Computed values

Calculations on Cu3ZnGa2 (P4/mmm) with optB88-vdW (remark: doubtful: it includes the strain energy of another functional's geometry) yield a formation energy from the elements of 0.00 eV atom⁻¹. With SevenNet-l3i5 (machine-learned potential), we obtain for CsRbHfCl4Br2 (I-4m2) a formation energy from the elements of -1.95 eV atom⁻¹. Calculations on Hg3ZnSTe3 (R3m) with mBEEF yield a formation energy from the elements of -0.30 eV atom⁻¹. Calculations on TiPdS2 (P-6m2) with PET-OMat-S (machine-learned potential) yield a formation energy from the elements of -0.90 eV atom⁻¹. Calculations on Zr3ScAg4 (I4mm) with DFT (r2SCAN) yield a formation energy from the elements of -0.15 eV atom⁻¹. Calculations on HfCuSn (P4/nmm) with hybrid DFT (HSE06) yield a formation energy from the elements of -0.28 eV atom⁻¹. With hybrid DFT (HSE06), we obtain for Zn7S4TeSe2 (Cm) a formation energy from the elements of -0.87 eV atom⁻¹. With DFT (LDA), we obtain for Y2SbO2 (I4/mmm) a formation energy from the elements of -3.01 eV atom⁻¹. With DFT-PBEsol, we obtain for Y3ScO (Pm-3m) a formation energy from the elements of -1.18 eV atom⁻¹. With DFT (r2SCAN), we obtain for Ge2CdS2Te (P3m1) a formation energy from the elements of -0.24 eV atom⁻¹. Calculations on CsLiGeF6 (P312) with DFT (LDA) (remark: doubtful: it includes the strain energy of another functional's geometry) yield a formation energy from the elements of -2.94 eV atom⁻¹. With PET-OMat-S (machine-learned potential), we obtain for Nb3W2Mo (P2/m) a formation energy from the elements of -0.04 eV atom⁻¹. Calculations on SrBaSi (P42/mmc) with PET-OMat-S (machine-learned potential) yield a formation energy from the elements of -0.29 eV atom⁻¹. With vdW-DF3-opt1, we obtain for ZrMoS4 (Cm) a formation energy from the elements of -1.20 eV atom⁻¹. With DFT-PBEsol, we obtain for Sn2Si5Ge (Pm) a formation energy from the elements of 0.10 eV atom⁻¹. Calculations on Mg2Ru2P (P4/mbm) with hybrid DFT (HSE06) yield a formation energy from the elements of -0.54 eV atom⁻¹. With PBEsol+D3, we obtain for MgGaAlSe3Te (P1) a formation energy from the elements of -0.78 eV atom⁻¹. Calculations on Mg2ZrPt4Ge (P4/mmm) with DFT (r2SCAN) yield a formation energy from the elements of -0.78 eV atom⁻¹. With DFT-PBEsol, we obtain for BaNiGe (P4/nmm) a formation energy from the elements of -0.50 eV atom⁻¹. Calculations on Mg4ClF7 (Pm) with mBEEF yield a formation energy from the elements of -3.48 eV atom⁻¹. With GAM, we obtain for Mo3N2 (R-3c) a formation energy from the elements of 0.23 eV atom⁻¹. Calculations on BaSr3Zn4In4 (Pm) with BLYP (remark: doubtful: it includes the strain energy of another functional's geometry) yield a formation energy from the elements of -0.39 eV atom⁻¹. Calculations on Sr2Au3Sn (R-3m) with vdW-DF2 yield a formation energy from the elements of -0.66 eV atom⁻¹. With MACE-MPA-0 (machine-learned potential), we obtain for La2AgP2O (C2/m) a formation energy from the elements of -1.76 eV atom⁻¹.